Calculated properties

CF3PH2 bound to a Ge homodimer on the (100) face of germanium at an applied strain of +2% was studied in PySCF (PBE-D3), where its binding energy of the molecularly adsorbed state equals 0.726 eV, its ΔE‡ for H migration equals 0.391 eV, its E_b (dissociated molecule) equals 1.95 eV and its energetic stabilisation on dissociation of the adsorbate equals 1.22 eV.
CH3PH2 on a Ge–Ge dimer of Si(100) at −3% strain was studied in CCSD(T) embedded in MP2, where its binding energy of the molecularly adsorbed state equals 1.19 eV, its ΔE‡ for H migration equals 0.818 eV, its E_b (dissociated molecule) equals 2.22 eV and its energetic stabilisation on dissociation of the adsorbate equals 1.03 eV.